YTeBr (space group #59), biaxial ε∥ = +2%, (001) plane by r2SCAN+D3(BJ) -> strain energy Es 7.428 meV per atom, avg. in-plane stress (+ = tension) 1.651 GPa
Cu₂InGaS₄ (space group #82), +3.6% shear, axes [001] and [110] by r2SCAN+D3(BJ)-ATM -> strain energy Es 3.612 meV per atom, shear stress component 1.635 GPa
In₅GaP₄Sb₂ (space group #21), +1% strain along the [010] axis, no transverse cell relaxation by r2SCAN meta-GGA -> strain energy Es 0.743 meV per atom, applied uniaxial stress (σ > 0 for tension) 0.861 GPa
ordered AlAs₀.₂₅Sb₀.₇₅ (space group #115), uniaxial [100] strain of -2% by DFT-LDA -> strain energy Es 3.043 meV per atom, applied uniaxial stress (σ > 0 for tension) -1.825 GPa